DFT results

[DFT-HSE06] c-BN, Ni substitutional on B (Ni_B), charge -1, spin 1, about Cs symmetry, nucleus: N with 3 B at 1.50 to 1.51 Å and 1 Ni at 1.82 Å, 1.82 Å from the atom with the most spin, mean of 2 alike: net p spin on the atom (in its PAW sphere) = 0.071 electrons
[DFT-HSE06] zircon-type HfSiO4, Ge substitutional on Hf (Ge_Hf), charge +1, spin 1/2, about C1 symmetry, nucleus: O with 1 Si at 1.61 Å and 2 Hf at 2.11 to 2.24 Å, 2.61 Å from the atom with the most spin: net p spin on the atom (in its PAW sphere) = 0.039 electrons
[DFT-HSE06] cubic Y2O3, vacancy–Zr complex (V_O–Zr_Y), charge 0, spin 1/2, on the Y site with 6 O at a mean 2.28 Å, about C1 symmetry, nucleus: O with 4 Y at 2.23 to 2.30 Å, 4.28 Å from the atom with the most spin: net p spin on the atom (in its PAW sphere) = 0.010 electrons
[DFT-HSE06] anatase (TiO2), vanadium substitutional on Ti, charge -1, spin 1, about C2v symmetry, nucleus: O with 2 Ti at 1.85 to 1.93 Å and 1 V at 2.01 Å, 2.01 Å from the atom with the most spin, mean of 2 alike: net p spin on the atom (in its PAW sphere) = 0.001 electrons
[DFT-HSE06] monoclinic HfO2, Y–Ta complex (Y_Hf–Ta_Hf), charge -1, spin 1/2, about C1 symmetry, nucleus: O with 1 Ta at 2.03 Å and 2 Hf at 2.07 to 2.12 Å, 2.03 Å from the atom with the most spin: net p spin on the atom (in its PAW sphere) = 0.003 electrons
[DFT-HSE06] β-Ga2O3 in C2/m, Cl on O's site next to Mg on Ga's site, charge +1, spin 1/2, on the O site with 3 Ga at a mean 1.91 Å and the Ga site with 6 O at a mean 2.00 Å, about C1 symmetry, nucleus: O with 2 Ga at 1.92 to 2.09 Å and 1 Mg at 2.17 Å, with the most spin: net p spin on the atom (in its PAW sphere) = 0.696 electrons
[DFT-HSE06] monoclinic ZrO2 in P21/c, Hf on Zr's site next to N on O's site, charge 0, spin 1/2, on the O site with 3 Zr at a mean 2.09 Å, about C1 symmetry, nucleus: N with 1 Hf at 2.11 Å and 2 Zr at 2.12 to 2.20 Å, part of the defect and with the most spin (remark: this charge is never the stable one): net p spin on the atom (in its PAW sphere) = 0.511 electrons
[DFT-HSE06] Hf1 O4 Zr1 in Pc, Co substitutional on Hf (Co_Hf), polar orthorhombic phase, Hf and Zr in alternate (001) planes, charge 0, spin 5/2, about C1 symmetry, nucleus: O with 1 Co at 2.00 Å, 1 Hf at 2.35 Å and 1 Zr at 2.37 Å, 2.0 Å from the atom with the most spin (remark: a lower, rearranged state exists): net p spin on the atom (in its PAW sphere) = 0.756 electrons
[DFT-HSE06] hexagonal La2O3 in P-3m1, Mn substitutional on La (Mn_La), charge +2, spin 1, about C3v symmetry, nucleus: O with 1 Mn at 1.73 Å and 3 La at 2.46 Å, 1.73 Å from the atom with the most spin: net p spin on the atom (in its PAW sphere) = 0.033 electrons
[DFT-HSE06] Ga1 N1, Zn–Fe complex (Zn_Ga–Fe_Ga), charge 0, spin 2, about C1 symmetry, nucleus: N with 1 Fe at 1.95 Å and 3 Ga at 1.95 to 1.97 Å, 1.95 Å from the atom with the most spin: net p spin on the atom (in its PAW sphere) = 0.097 electrons
[DFT-HSE06] zircon (ZrSiO4), H–La complex (H_i–La_Zr), charge +1, spin 1/2, about C1 symmetry, nucleus: O with 1 Si at 1.68 Å, 1 Zr at 2.22 Å and 1 La at 2.58 Å, with the most spin (remark: this charge is never the stable one): net p spin on the atom (in its PAW sphere) = 0.426 electrons
[DFT-HSE06] rutile SnO2 in P42/mnm, N on O's site next to N on O's site, charge 0, spin 1, about C2h symmetry, nucleus: N with 3 Sn at 2.10 to 2.11 Å, part of the defect and with the most spin, mean of 2 alike: net p spin on the atom (in its PAW sphere) = 0.586 electrons
[DFT-HSE06] Al1 N1, vacancy–Ca complex (V_N–Ca_Al), charge +1, spin 1/2, about Cs symmetry, nucleus: N with 4 Al at 1.85 to 1.93 Å, 1.85 Å from the atom with the most spin, mean of 2 alike: net p spin on the atom (in its PAW sphere) = 0.013 electrons
[DFT-HSE06] alpha-Al2O3 in R-3c, Cl on O's site next to Zn on Al's site, charge +1, spin 1/2, about C1 symmetry, nucleus: O with 3 Al at 1.87 to 2.03 Å, with the most spin: net p spin on the atom (in its PAW sphere) = 0.612 electrons
[DFT-HSE06] α-quartz GeO2 in P3121, F on O's site next to F on O's site, charge +1, spin 1/2, about C1 symmetry, nucleus: O with 2 Ge at 1.75 Å, 1.75 Å from the atom with the most spin (remark: this charge is never the stable one): net p spin on the atom (in its PAW sphere) = 0.063 electrons
[DFT-HSE06] alpha-quartz SiO2 in P3221, Hf on Si's site next to P on Si's site, charge 0, spin 1/2, about C1 symmetry, nucleus: O with 1 P at 1.58 Å and 1 Hf at 1.98 Å, 1.58 Å from the atom with the most spin (remark: this charge is never the stable one): net p spin on the atom (in its PAW sphere) = 0.012 electrons
[DFT-HSE06] C in Fd-3m, Ge–Be complex (Ge_C–Be_C), charge -1, spin 1/2, about C3v symmetry, nucleus: Be with 3 C at 1.61 Å and 1 Ge at 1.88 Å, part of the defect, 1.88 Å from the atom with the most spin: net p spin on the atom (in its PAW sphere) = 0.134 electrons
[DFT-HSE06] O1 Zn1, N–Li complex (N_O–Li_Zn), charge -1, spin 1/2, about C3v symmetry, nucleus: Li with 3 O at 1.92 Å and 1 N at 2.32 Å, part of the defect, 2.32 Å from the atom with the most spin: net p spin on the atom (in its PAW sphere) = 0.003 electrons
[DFT-HSE06] Mg1 O1, vacancy–Na complex (V_Mg–Na_Mg), charge +1, spin 2, about C2v symmetry, nucleus: O with 6 Mg at 2.06 to 2.14 Å, 5.83 Å from the atom with the most spin, mean of 2 alike: net p spin on the atom (in its PAW sphere) = 0.030 electrons